PBEsol predicts that Ba₆IrO₂ (C2/m) has a lowest optical phonon frequency at Γ (imaginary shown as negative) of 21.14 1/cm.
PBEsol predicts that the (010) surface of Fe4Pd3Ni (C2/m) (5.4 Å film) has a work function Φ of 4.39 eV.
r2SCAN+D3(BJ) predicts that neutral V_Ti (site 1 of 2) in Mo₂SSe₇Ti₂ (P3m1) (36-site supercell) (remark: doubtful: the cells may differ in a second way, such as a distortion that only some of them made, so their differences needn't come from the stated change) has a density of electronic states g(E) within roughly 0.4 eV on either side of the Fermi level of 0.312 states/eV per atom.
r²SCAN predicts that neutral Nb_Ta (site 2 of 4) in C₈MoNb₂Ta₅ (C2/m) (32-site supercell) has a mean radial shift ⟨Δr⟩ of the defect's first neighbours (negative if inward) of 0.014 Å and a maximum change in position of a host atom of 0.094 Å.